First-principles data

ScHf3 (P63/mmc, #194) | r²SCAN | elastic shear modulus 60 GPa | elastic modulus (E) 150 GPa
Cr8Tc (R-3, #148) | r²SCAN | elastic shear modulus 121 GPa | elastic modulus (E) 279 GPa
RuPSe (P21/c, #14) | r²SCAN | elastic shear modulus 113 GPa | elastic modulus (E) 276 GPa
Mg3Ni4Al2 (P-3m1, #164) | r²SCAN | elastic shear modulus 55 GPa | elastic modulus (E) 141 GPa
SrMgBi2 (I4/mmm, #139) | r²SCAN | elastic shear modulus 24 GPa | elastic modulus (E) 59 GPa
Ca2CoIrO6 (P21/c, #14) | r²SCAN | elastic shear modulus 70 GPa | elastic modulus (E) 183 GPa
OsAsP (P2/m, #10) | r²SCAN+rVV10 | elastic shear modulus 152 GPa | elastic modulus (E) 365 GPa
YCrO4F (C2/m) | r²SCAN+U | elastic shear modulus 28 GPa | elastic modulus (E) 75 GPa